[ωB97M-V//ωB97X-D3(BJ)] gaseous MoCp(CO)2, name: dicarbonyl(cyclopentadienyl)molybdenum (remark: not checked against measurements): vertical EA = 1.25 eV, adiabatic electron affinity EA_ad = 1.45 eV, VDE (anion) = 1.81 eV
[optB88-vdW//rev-vdW-DF2] Cp adsorbed on Al-terminated γ-TiAl(110) (remark: the same calculation in rev-vdW-DF2 missed its lab check): E_f (vs. CH4(g), H2(g)) = 5.24 eV
[r²SCAN+rVV10] a-HfO2 (6.7 OH/nm²), reaction [C6H6N]* + MoO2Cl2 → Cl* + [C6H6N]MoO2Cl at a full inhibitor layer of aniline (bound by aniline + OH* → C6H6N* + H2O; 4.2 per nm²), less one molecule per cell,, 1.19 nm² cell (remark: not checked against measurements; from a constrained structure, not a true saddle; one patch of a glass that a learned potential made; the constraint may raise the top): transition-state energy relative to the separated reactants = -0.05 eV, activation barrier relative to the adsorbed state = 1.24 eV
[harmonic transition-state theory on r²SCAN+rVV10//rev-vdW-DF2] iodine loss from adsorbed SiIN(CH3)2 (SiIN(CH3)2* → SiN(CH3)2* + I*) on the Si/Ti-terminated C54-TiSi2(131) slab with bulk axes a < b < c (remark: the same calculation in rev-vdW-DF2 missed its lab check on barriers; a bond is so stretched that an adsorbate may be little more than its pieces; the barrier may be far too high, as the path may not begin at the reactant's lowest pose; the path may not begin at the reactant's pose; the saddle is mainly another motion than the bond's breaking): log₁₀ of the forward rate constant k_f (s⁻¹) at 200 °C = -2.5, log₁₀ of the forward rate constant k_f (s⁻¹) at 300 °C = 0.1, log₁₀ of the forward rate constant k_f (s⁻¹) at 400 °C = 2.0
[binary-encounter-Bethe (BEB) theory on Hartree-Fock orbitals with an ωB97M-V threshold] gaseous Mo(CO)2(PH3), name: dicarbonyl(phosphine)molybdenum (remark: not checked against measurements; Hartree-Fock's electronic state may differ from DFT's): maximum total electron-impact ionization cross section = 17.1 Å², electron energy at the ionization cross section maximum = 72 eV
[ωB97M-V without VV10//ωB97X-D3(BJ)] gaseous B(tBu)Cl2, name: (tert-butyl)dichloroborane (remark: not checked against measurements): mean static electronic polarizability ⟨α⟩ = 13.5 Å³
[B3LYP-D4/C-PCM] the first transition state in the aqueous cleavage of the Si-O bond of Si(CH2NH2)(OH)2-OSiH3 (a cluster model of a low-k film or a silane's monolayer) by acid hydrolysis with H3O⁺, 3 further explicit waters, etchant at 1 mol/L, associative path; at this point: Si-O forms and 2 H transfers: silicon–oxygen separation along the bond to the leaving group = 1.762 Å, abs(ν_imag) = 626 1/cm, forming Si–O bond distance = 1.810 Å, entering group–reaction centre–leaving group angle = 177 °
[r2SCAN] amorphous In-Ga-Zn oxide (In:Ga:Zn = 3:1:2), Zn atom (bonded to 4 O; 2.36 Å from the defect) at interstitial H (charge -1; as a hydroxyl; nearest metals Zn at 2.4 Å, Zn at 2.4 Å, In at 2.6 Å, In at 2.7 Å and In at 2.9 Å) (remark: not checked against measurements; a learned potential made the glass; the structure isn't a minimum in HSE06; it may ionize in a larger cell; metals trap two of the electrons, and in HSE06 such forms are almost never as stable as charge +1; includes a lasting rearrangement of the glass; without the cell's charged background, about 0.2 eV higher per unit of positive charge; with the core hole its sign may differ): initial-state zinc 1s core-electron binding energy minus its mean value in the film without defects = 0.10 eV, initial-state Zn 1s core-level binding energy shift relative to the same atom in the defect-free structure = -0.17 eV
[CCSD(T)//PBE0-D3(BJ)] gas-phase reaction WF5Cl → WF4Cl + F: BDE at 298 K = 449.8 kJ/mol
[ωB97X-D3(BJ)] saddle point for MoF6 + Si(NH2)(OSiH3)3 → Mo(NHSi(OSiH3)3)F5 + HF on the gas-phase potential energy surface, singlet path; second reactant: a molecular model of an amino group on oxide; surface modeled: silicon oxynitride: breaking Mo–F bond length = 2.35 Å, MBO of the breaking Mo–F bond = 0.43, breaking H–N bond length = 1.44 Å, MBO of the breaking H–N bond = 0.22, forming Mo–N bond length = 2.05 Å, Mayer bond order of the forming Mo-N bond = 0.91
[RPBE] (11-29)[1-100] STGB in hcp Ru (remark: the same calculation in r2SCAN missed its lab check): grain boundary formation energy = 1.956 J m-2
[B2GP-PLYP-D3(BJ)//ωB97X-D3(BJ)] gaseous ClF, name: chlorine monofluoride (remark: not checked against measurements): VIE = 12.65 eV, adiabatic ionization potential = 12.51 eV, vertical EA = 0.44 eV, adiabatic electron affinity EA_ad = 2.41 eV, VDE (anion) = 4.47 eV
[r²SCAN+rVV10] metal-ferroelectric-metal stack of (001)-oriented P4mm PbTiO3 and Pt(001) electrodes at zero bias, 17 cation planes thick, ending in PbO, fcc Pt strained to fit the film, abrupt single-domain model, with Ca in place of all the outermost cations at its top interface, polarized toward the top interface (remark: not checked against measurements; carriers spilled into the film in r2SCAN+rVV10, so barriers and fields reflect a pinned band edge, not the interface): out-of-plane polarisation at the film centre normalised to the bulk value = 63 %
[ωB97M(2)//PBE0-D3(BJ)] the gas-phase reaction PdCp(allyl) + NH3 → Pd(allyl)(NH2) + CpH (remark: not checked against measurements): molar enthalpy of reaction, Δ_rH_m, at 298 K = 147.4 kJ/mol
[ωB97M-V/SMD//B3LYP-D4] second transition state in the aqueous cleavage of the Si-C bond of Si(OH)3-CH(SiH3)2 (a cluster model of SiC or SiCO) by acid hydrolysis with H3O⁺, 3 further explicit waters, etchant at 1 mol/L, dissociative path; at this point: Si-C breaks: Si(central)–C(leaving) Wiberg index = 0.16, IAO charge on the central Si atom = 1.96 e, leaving-carbon IAO charge = -1.12 e
[HSE06] α-quartz SiO2 in P3221, Al on Si's site next to Al on Si's site, charge -1, spin 1/2, about C1 symmetry, nucleus: Si with 4 O at 1.58 to 1.63 Å, 3.59 Å from the atom with the most spin (remark: the isotropic part lacks core polarization): isotropic hyperfine constant a(²⁹Si) = 2.15 MHz, axial spin-dipolar term b of the ²⁹Si A-tensor (A∥ = a_iso + 2b) = -0.39 MHz